rev-vdW-DF2//r²SCAN+rVV10 gives the reaction HfCp(OMe)3 → C8H13HfO3* + H* (by C-H scission; HfCp(OMe)3 = (cyclopentadienyl)trimethoxohafnium) at a full inhibitor layer of bis(dimethylamino)dimethylsilane (bound by SiMe2(NMe2)2 → SiC6H17N2* + ½ H2; 1.9 per nm²) on Ru (0001), bare (1.57 nm² supercell) (remark: not checked against measurements; an unconfirmed saddle) a transition-state energy relative to the separated reactants of 0.53 eV, an activation barrier relative to the adsorbed state of 1.14 eV and a transition-state energy difference between the inhibited and uninhibited surfaces (inhibited − uninhibited, each at its best site) of 2.37 eV.

r²SCAN on r²SCAN+rVV10 geometries gives the reaction Si-O + NH3 → Si-NH2 + H-O of one molecule with one Si-O bond in a-SiO₂ (for cleavage of one 1.63 Å bond selected for a low transition-state energy, where the attacked Si has 4 O neighbors and the departing O has 2 Si neighbors, with an Si–O–Si angle of 143°) (remark: barely checked against measurements; a learned potential made the glass; probably about 0.2 eV too low, to judge by coupled cluster on molecules) a transition-state energy relative to the gas-phase molecule and pristine glass of 0.60 eV.